Calculated properties

1. LiInSnO4 (Imma), (001) surface: r2SCAN meta-GGA surface energy 1.09 J/m2
2. (11-1)-oriented monoclinic FeAsTe surface (P2_1/c), nonmagnetic calculation: r2SCAN+rVV10 surface energy 1.38 J/m2
3. (116)-oriented tetragonal BeZn4S5 surface (I-4m2): r2SCAN meta-GGA surface energy 0.66 J/m2
4. (10-1)-oriented monoclinic Ga3BN4 surface (Cm): r2SCAN meta-GGA surface energy 1.63 J/m2